Computed values

WSTe (No. 187) / r²SCAN (remark: doubtful: the gap is so narrow that the bands may be crossed or inverted) / calculated min. direct gap 0.103 eV
WGeSi2O8 (P3m1) / GGA-PBEsol / reciprocal of the direction-averaged inverse hole effective mass 2.136 m_0
pilsenite (Bi4Te3) (No. 166) / PBE+D3(BJ) / calculated band gap 0.00 eV
TaNbAsP (Imm2), +1.5% uniaxial strain along [100] / GGA-PBEsol / strain energy 2.661 meV/atom / tension-positive uniaxial stress 3.538 GPa
PdSe2O5 (C2/c) / HSE06@PBE / calculated band gap 2.55 eV
Ir2MgO4 (No. 227), +3% biaxial strain in the (001) plane / PET-OMAD-S (machine-learned potential) / strain energy 12.15 meV/atom / mean in-plane normal stress in the tension-positive convention 5.027 GPa
Sn3GeSi2 (No. 156) / GFN1-xTB (tight binding) / Hill shear modulus 21.69 GPa / Hill Young's modulus EH 58.78 GPa / C11 102.0 GPa / C12 52.20 GPa / C13 49.15 GPa / C33 102.5 GPa
ordered K0.5Na1.5Ga3 (No. 107), +3% biaxial strain in the (001) plane, other dimensions held / PET-MAD-S 1.6 (machine-learned potential) / strain energy 11.67 meV/atom / mean in-plane normal stress in the tension-positive convention 2.382 GPa